DFT results

[r2SCAN on r2SCAN+rVV10 geometries] dried amorphous SiO2, with strained, exposed Si and 1.4 free OH per nm², surface O atom (bonded to H and Si, and to Hf of the adsorbate; 0.2 Å below the adsorbate-free surface's top heavy atom) beside intact adsorbed HfI4, coverage 0.69 per nm² (remark: one small patch, and a learned potential made the glass; the surface is metastable, as it has a lower form; at best metastable, as a reacted form is lower): Bader charge of O (ground state) = -1.48 e, Bader charge of O (with the core hole, counting its charge) = -1.12 e
[r2SCAN+rVV10] monoclinic (P21/c) Hf0.75Zr0.25O2 with Sr on 6.25% of the cation sites and compensating vacancies on 3.12% of the O sites, stress-free, one quasi-random Hf23Zr7Sr2O62 cell: effective coordination number of Sr = 5.6, mean bond length of Sr = 2.409 Å, effective coordination number of Hf = 6.6, mean bond length of Hf = 2.124 Å, effective coordination number of Zr = 6.3, mean bond length of Zr = 2.127 Å